[MACE-MPA-0 (machine-learned potential)] TiN, using the HfN cell parameters: incompressibility = 118 GPa; vs lab value: unstrained TiN (cubic, Fm-3m): bulk modulus 325 GPa
[PBEsol] Pb₃HgSTe₃ (space group Pmm2): incompressibility = 39 GPa